First-principles data

According to PET-OMAD-S (machine-learned potential), SnGa$_{3}$Ba [I4mm] has a heat of formation of -0.4 eV per atom.

At the vdW-DF2 level, WReS3Se [P3m1] shows a heat of formation of -0.5 eV per atom.

At the MACE-MPA-0+D3(BJ) (machine-learned potential) level, Zr$_{2}$Zn$_{3}$Cs$_{2}$S$_{8}$ [P$\bar{1}$] shows a heat of formation of -1.2 eV per atom.

According to DFT (LDA), Pb3ZnS2Se2 [R3m] has a heat of formation of -0.6 eV per atom.

According to rev-vdW-DF2, InAg$_{4}$Sr [F$\bar{4}$3m] has a heat of formation of -0.2 eV per atom.

According to DFT-r2SCAN, Ga$_{2}$Zn$_{2}$CaBa [P$\bar{3}$m1] has a heat of formation of -0.5 eV per atom.

At the DFT-HSE06 level, CuAuBa$_{2}$P$_{2}$ [P$\bar{6}$m2] shows a heat of formation of -0.9 eV per atom.

At the MS-PBEl level, TlCdKCl$_{6}$ [P312] shows a heat of formation of -1.1 eV per atom.

At the DFT (LDA) level, CuCdBa [P$\bar{6}$m2] shows a heat of formation of -0.1 eV per atom.

At the MS-B86bl level, TiMoGeC3 [P3m1] shows a heat of formation of 0.3 eV per atom.

According to DFT-PBEsol, ZnLu$_{2}$BaSe$_{5}$ [I4/mcm] has a heat of formation of -1.5 eV per atom.

According to RPA@r2SCAN, AlKGeO$_{4}$ [I$\bar{4}$] has a heat of formation of -2.5 eV per atom.

At the PET-OMAD-S (machine-learned potential) level, In$_{2}$B$_{3}$P$_{3}$As$_{2}$ [R3m] shows a heat of formation of 0.1 eV per atom.

According to DFT (LDA), Na$_{3}$K$_{3}$O$_{2}$S [Cm] has a heat of formation of -1.3 eV per atom.

According to HSE06+D3(BJ), GaAl$_{2}$P$_{3}$Ge$_{3}$S$_{3}$ [P31m] has a heat of formation of -0.5 eV per atom.

According to PBEsol+D3(BJ), Zn$_{5}$SSe$_{4}$ [I$\bar{4}$] (remark: doubtful: it includes the strain energy of another functional's geometry) has a heat of formation of -0.6 eV per atom.